We ran r²SCAN on GaYGe (#9) and found that its formation energy is -0.72 eV per atom.

We ran r²SCAN on AlAg2Ca (#166) and found that its wavelength (dip in reflectance) is 490 nm and its reflectance (dip in reflectance) is 43 %.

When C17H14BrNO4 (#2) is calculated with r2SCAN+rVV10, the electron effective mass is 13.00 electron masses.

We ran r²SCAN on Ga2Mg4Ba (#65) and found that its reflectance (450 nm) is 60 %, its reflectance (550 nm) is 63 %, its reflectance (633 nm) is 63 % and its reflectance (650 nm) is 62 %.